AuAgIn2 (space group P3m1), at 1 GPa by DFT-r2SCAN (remark: doubtful: the cell's symmetry or starting geometry may have kept it from a lower structure) -> lattice constant a 3.176 Å, lattice constant c 9.585 Å, density 10.60 g/cm³, mean distance to the nearest neighbour 2.895 Å, shortest distance from In to its first shell of neighbours 2.911 Å, longest distance from In to its first shell of neighbours 3.346 Å
α-B (space group R-3m), +1.6% uniaxial strain along [11-20], other dimensions held by DFT-HSE06 -> mean distance to the nearest neighbour 1.721 Å, shortest distance from B to its first shell of neighbours 1.667 Å, longest distance from B to its first shell of neighbours 2.058 Å
monoclinic CsAuTeSe2 (space group C2/c) by OFR2 -> volume 32.8 Å³ per atom
tetragonal Ba2Ga3Al4Ge (space group P-4m2) by PET-MAD-S 1.6 (machine-learned potential) -> formation energy -0.42 eV per atom
BiNbO4 (space group I41/amd) by MS0 -> computed band gap 3.03 eV [experiment: BiNbO4 (phase not stated): band gap 2.6 eV]
rhombohedral Hf2ZrN2 (space group R3m), pressure: 2.5 GPa by DFT-PBEsol -> density of states within about 0.2 eV of the Fermi level 0.438 states/eV per atom
Sr2SiGeH12 (space group R-3m) by DFT-r2SCAN -> mean electron effective mass 0.32 electron masses
orthorhombic Sr3GeO (space group Pnma), ε_biax = +1.5% in the (001) plane, all other strains zero by CHGNet 0.3.0+D3(BJ) (machine-learned potential) -> energy relative to the unstrained cell 3.757 meV/atom, mean in-plane stress, positive in tension 1.540 GPa
trigonal Co6N (space group P-31m), NM calculation by DFT-PBEsol -> computed band gap 0.00 eV
monoclinic Co2Cu4Al (space group C2/m) by DFT-PBEsol -> formation energy -0.03 eV per atom
Rh2TiGe (space group Fm-3m) by vdW-DF3-opt2 -> formation energy -0.67 eV per atom
GeSi4 (space group I41/amd) by PET-MAD-S 1.6 (machine-learned potential) -> elastic constant C44 65.46 GPa, Poisson's ratio (Hill average) 0.239, Vickers hardness (empirical estimate) 8.010 GPa, longitudinal speed of sound in a polycrystal 7.209 km/s, transverse speed of sound in a polycrystal 4.222 km/s, elastic Debye temperature 508.0 K [experiment: Si0.8Ge0.2 (alloy, Fd-3m): Poisson's ratio 0.235 (polycrystal, n-type, ball milled and hot pressed), nanoindentation hardness 13.7 GPa (polycrystal, n-type, spark plasma sintered)]
Mn3PtPdNi7 (space group Pmmm), at 6 GPa by DFT-PBEsol -> net magnetic moment 1.17 μB per atom
Pd2CoSn4 (space group C2/m), +3% biaxial strain in the (001) plane by PET-MAD-S 1.6 (machine-learned potential) -> energy relative to the unstrained cell 10.96 meV/atom, mean in-plane stress, positive in tension 2.954 GPa
triclinic C5H9NO6S (space group P-1), under uniaxial strain of -1.5% in the [001] direction by HSE06+D3 -> computed smallest direct gap 4.611 eV, energy relative to the unstrained cell 0.295 meV/atom, uniaxial stress, positive in tension -0.502 GPa
orthorhombic Pb3MgS4 (space group Cmmm) by DFT-r2SCAN -> onset of strong absorption (10 per μm) 2.174 eV, reflectance at 589 nm 37.09 %, refractive index at 589 nm 4.074, refractive index at 193 nm 1.063, extinction coefficient at 193 nm 1.716